Calculated properties

Au2SiO3 (Cc) by TM (remark: doubtful: it includes the strain energy of another functional's geometry) -> formation energy -1.14 eV/atom
(110) tetragonal Sn2CaS3 surface (#139), 8.6 Å film by r²SCAN -> electron affinity 3.12 eV
NbPtGe (P21/m), neutral Pt vacancy (next to 4 Ge), 36-atom cell, from the pure elements by r²SCAN -> formation energy 1.38 eV
(11-20) hexagonal Sc2CS surface (#194), 8.5 Å film by rev-vdW-DF2 -> ionization energy 4.37 eV
Ti4SiCN (Cmc21) by vdW-DF3-opt2 (remark: doubtful: it includes the strain energy of another functional's geometry) -> formation energy -1.17 eV/atom
(110) cubic PdPtZrMg surface (#216), 9.2 Å film by rMS-RPBEl (remark: doubtful) -> density of states within about 0.2 eV of the Fermi level 0.633 states/eV per atom
hexagonal Mo2TiWTe8 (#187) by r2SCAN+rVV10 -> lattice constant a 3.586 Å, lattice constant c 28.25 Å
MgIr2Sn2 (Pmmn) by r2SCAN-L -> density of states within about 0.4 eV of the Fermi level 0.402 states/eV per atom
rhombohedral AuCs5P2 (#166) by PET-OMAD-S (machine-learned potential) -> shear modulus (Hill average) 7.43 GPa, Young's modulus (Hill average) 19.70 GPa, elastic constant C11 32.13 GPa, elastic constant C12 17.81 GPa, elastic constant C13 6.18 GPa, elastic constant C33 44.22 GPa
MgNbOsGa (F-43m), Sc substituting for Mg, 1 in 8 by r²SCAN (remark: doubtful: the moment doesn't fit the electron count, so bands are partly filled on this k-mesh) -> net spin moment of the cell 0.771 μB, largest spin moment on one atom 0.232 μB
monoclinic Hg5BeTe6 (#8) by HSE -> calculated band gap 0.45 eV
Ga3AlN4 (R3m), neutral Ga vacancy (site 2 of 3), 32-atom cell, from the pure elements by SevenNet-l3i5 (machine-learned potential) -> formation energy 7.20 eV